Computed values

Within r2SCAN+rVV10, Ba-doped polar orthorhombic ZrO2 (Pca2₁) with Ba on 6.25% of cation sites and charge-compensating vacancies on 3.12% of O sites (+2% biaxial strain relative to the polar phase's (111) plane, lowest-energy orientation for this phase, one Zr30Ba2O62 SQS cell) (remark: the best-oriented polar phase is strongly distorted) is found to have an effective coordination number of Ba of 7.3, a mean bond length of Ba of 2.644 Å, an effective coordination number of Zr of 6.4, a mean bond length of Zr of 2.142 Å, an effective coordination number of O of 3.2 and a mean bond length of O of 2.145 Å.